{"compound": "monoclinic HgCd3Te4", "space_group": "Pm", "method": "r2SCAN", "remark": "without LO-TO splitting", "top zone-centre optical mode [1/cm]": 149}
{"compound": "rhombohedral Al3AgZr2", "space_group": "R-3m", "method": "LDA", "mean density of states in a window of roughly ±0.2 eV centred on E_F [states/eV per atom]": 0.863}
{"compound": "rhombohedral Sc2SeTe2", "space_group": "R-3m", "method": "r2SCAN+rVV10", "a [angstrom]": 3.995, "unit-cell edge length c [angstrom]": 29.79, "D_calc [g/cc]": 5.130, "mean nearest-neighbour (NN) spacing [angstrom]": 2.826, "shortest bond length from Sc to its first coordination sphere [angstrom]": 2.817, "distance from scandium to the furthest atom in its first coordination sphere [angstrom]": 2.865}
{"compound": "trigonal CdAgLaP2", "space_group": "P3m1", "method": "PBEsol", "c13 [GPa]": 51.93, "c33 [GPa]": 130.0, "c44 [GPa]": 28.27, "Voigt-Reuss-Hill Poisson ratio ν_VRH": 0.296, "longitudinal sound velocity v_l (polycrystalline) [km s⁻¹]": 4.560, "transverse elastic wave velocity in the polycrystal [km s⁻¹]": 2.453}